{"formula": "zinc-blende cadmium(II) sulfide", "sg": "F-43m", "case": "uniaxially strained by -0.5% along [001]", "xc": "rVV10", "theoretical Eg [eV]": 0.76, "experimental value": "unstrained CdS (cubic, F-43m): band gap = 2.5 eV (298 K)"}
{"formula": "MgZn5O6", "sg": "P-3m1", "xc": "HSE06", "theoretical Eg [eV]": 3.13}
{"formula": "cesium strontium trifluoride", "sg": "R-3c", "xc": "HSE06", "theoretical Eg [eV]": 8.48}
{"formula": "Be2SnGeAs4", "sg": "I-4", "case": "+2% biaxial strain parallel to (001), zero out-of-plane strain", "xc": "RS-DDH", "theoretical Eg [eV]": 1.14}